Simulation summary

a Si vacancy with added 4 H near the interface of Si4O5N2 on Si(001), 1.0 Å into the Si from interface 1; r2SCAN (remark: one site in one model; not checked against measurements); binding energy (positive if bound) relative to 4 separate atoms of interstitial H 5.5 Å into the Si (Fermi level at the VBM of Si) 5.93 eV; binding energy (positive if bound) relative to 4 separate atoms of interstitial H 5.5 Å into the Si (Fermi level at mid-gap of Si) 7.62 eV; binding energy (positive if bound) relative to 4 separate atoms of interstitial H 5.5 Å into the Si (Fermi level at the CBM of Si) 7.88 eV